Simulation summary

crystal	symmetry	system	functional	remark	result	expt.
rhombohedral lithium tin sulfide Li2Sn2S3	R-3m	-	r²SCAN+rVV10	-	net magnetic moment μ 0.00 Bohr magnetons per atom	-
rhombohedral WAl2CN2	R3m	-	r2SCAN meta-GGA	-	ρ 7.28 g/cm3; ΔE vs. competing phases 456 meV/atom; cohesion energy 6.08 eV/atom; DOS at the Fermi level 0.16 per eV per atom	-
cubic lithium barium rhenium hydride LiBa2ReH6	Fm-3m	-	r2SCAN meta-GGA	-	enthalpy of formation -0.46 eV/atom	-
rock-salt TaC	-	spin-orbit: if heavy	the Boltzmann equation for a metal (on r²SCAN's electron-phonon coupling, with PBEsol's spin-orbit correction)	-	electron-phonon resistivity ρ_e-ph at T = 300 K 19.99 uOhm cm; lowest principal value of ρ_e-ph at 300 K from r2SCAN with any correction for spin-orbit interaction 19.99 uOhm cm; r2SCAN electrical resistivity anisotropy ratio (max/min, including any SOC correction) 1.00; electron mean free path λ at 300 K (r2SCAN, with any SOC correction) 3.6 nm; Drude relaxation time at 300 K (r2SCAN, with any spin-orbit correction) 3.5 fs; r2SCAN square-wire resistivity ρ (w = 8 nm, T = 300 K, any SOC correction included) 24.6 uOhm cm	resistivity = 25 μΩ cm (cubic (A1))
BiRh3S6	P-31c	temperature: 900, bands: hse06, carriers: holes, doping: 19	AMSET without the carriers' screening of phonons (r²SCAN's bands fitted to HSE06's, with spin-orbit coupling)	-	hole mobility at 900 K (AMSET) 4 cm²/Vs; hole mobility μ_h at 900 K along the second-highest-mobility axis (AMSET) 4 cm²/Vs; relative contribution of polar optical phonons to hole scattering in the pure crystal at 900 K 98 %; polar optical phonon scattering rate of holes in the pure crystal at 900 K 217.2 per ps; μ_h (p = 10¹⁹ cm⁻³, 900 K, AMSET) 4 cm²/Vs; electrical conductivity σ computed with AMSET for 10¹⁹ cm⁻³ hole doping at 900 K 8 S/cm	-
Al5CN4	R3m	-	r2SCAN meta-GGA	-	ρ 3.13 g/cm3; ΔE vs. competing phases 171 meV/atom; cohesion energy 5.65 eV/atom; DOS at the Fermi level 0.09 per eV per atom	-
BaBe8As2P4	Immm	-	Boltzmann equation in r²SCAN+rVV10	without scattering by electrons	r2SCAN+rVV10 anisotropy ratio (max/min) of the lattice thermal conductivity at 300 K 3.9; vdW-corrected r2SCAN phonon thermal conductivity κ_ph in the direction of poorest heat conduction at 300 K 4.21 W/(m·K); direction-averaged lattice contribution to the thermal conductivity at 300 K from Boltzmann transport theory at the r2SCAN level 11.01 W/(m·K)	-
tetragonal zirconium palladium antimonide Zr4Pd5Sb5	I-4	-	r2SCAN meta-GGA	-	atomic volume 22.6 A^3/atom	-
hexagonal Zr3Ti2Pt3 intermetallic	P6_3/mcm	-	r2SCAN meta-GGA	-	shear modulus 66.6 GPa; modulus of elasticity 176 GPa	-
orthorhombic TlCs2As3P4(010)	Cmc2_1	-	r²SCAN+rVV10	-	surface energy σ 0.22 J/m²	-
monoclinic cesium vanadium selenide Cs5V2Se6	C2/m	-	DFT (PBEsol)	-	enthalpy of formation -1.02 eV/atom	-
CrNi	P4/mmm	(110) surface	r2SCAN meta-GGA	-	surface energy σ 2.41 J/m²	-
trigonal sodium indium sulfide NaIn2S3	P-3m1	-	r2SCAN meta-GGA	-	enthalpy of formation -0.91 eV/atom	-
Sc2SbN	P63/mmc	-	r2SCAN meta-GGA	-	shear modulus 56 GPa; modulus of elasticity 145 GPa	-
monoclinic Sc4Y2Si6O21	C2	-	r2SCAN meta-GGA	-	ρ 3.63 g/cm3; ΔE vs. competing phases 3 meV/atom; cohesion energy 6.85 eV/atom	-
tetragonal thallium radium oxide TlRaO3	I4/mcm	-	r2SCAN meta-GGA	-	orientationally averaged coefficient of linear thermal expansion α_L at 300 K from fully quasiharmonic r²SCAN calculations 24.4 ×10⁻⁶ K⁻¹; fraction of the positive contribution to thermal expansion canceled by modes with negative Grüneisen parameters at 300 K (r2SCAN) 1 %; Young's modulus × (r2SCAN average linear CTE at 300 K)² 39.5 J/(m³ K²)	-
tetragonal scandium tungsten carbide ScWC2	I4_1/amd	-	DFT (PBEsol)	-	atomic volume 10.7 A^3/atom	-
monoclinic potassium aluminum oxide K8Al2O7	P2_1/c	-	r2SCAN meta-GGA	-	net magnetic moment μ 0.00 Bohr magnetons per atom	-
trigonal Hf3ScNi3TlTe8	P3m1	-	HSE06 hybrid DFT	-	calculated band-gap energy (incl. SOC) 0.49 eV	-
trigonal CuAgBaSiTe4	P3_1	-	HSE06 hybrid DFT	-	calculated minimum direct band gap 1.98 eV	-
orthorhombic SnAg3Ge3SiP6(131)	Fmm2	-	r²SCAN+rVV10	may be polar	surface energy σ 1.04 J/m²	-
rhombohedral barium manganese oxide Ba6Mn5O15	R32	temperature: 300	r²SCAN+U	without scattering by spins	largest principal value of the r2SCAN+U BTE lattice thermal conductivity tensor at 300 K 4.27 W/(m·K); average lattice thermal conductivity of the isotopically pure crystal at 300 K (BTE, r2SCAN+U) 2.95 W/(m·K); a-axis lattice thermal conductivity κ_lat at 300 K (r2SCAN+U, phonon BTE) 2.28 W/(m·K); r2SCAN+U phonon thermal conductivity in the b direction at 300 K from the Boltzmann transport equation 2.28 W/(m·K); phonon thermal conductivity in the c direction at 300 K from the BTE with r2SCAN+U force constants 4.27 W/(m·K)	-
orthorhombic Ba2YCu intermetallic	Cmcm	-	r2SCAN meta-GGA	-	ρ 4.16 g/cm3; cohesion energy 3.06 eV/atom; DOS at the Fermi level 0.84 per eV per atom	-
MgAl2O4	Imma	temperature: 300, grain: 20	Boltzmann equation in r²SCAN	-	direction-averaged lattice contribution to the thermal conductivity at 300 K from Boltzmann transport theory at the r2SCAN level 47.32 W/(m·K); minimum principal component of κ_ph(300 K) from the BTE at the r²SCAN level 46.27 W/(m·K); κ_L,max/κ_L,min at 300 K (r2SCAN, BTE) 1.04; average phonon broadening relative to mode frequency at 300 K from the BTE with the r2SCAN functional 0.55 %; wave-like tunneling fraction of the lattice thermal conductivity at 300 K from the Boltzmann transport equation with r2SCAN 1.44 %; average lattice thermal conductivity at 300 K for a grain size of 20 nm (r2SCAN) 12.2 W/(m·K)	MgAl2O4 (spinel, Fd-3m): thermal conductivity = 15.1 W/(m K) (ceramic)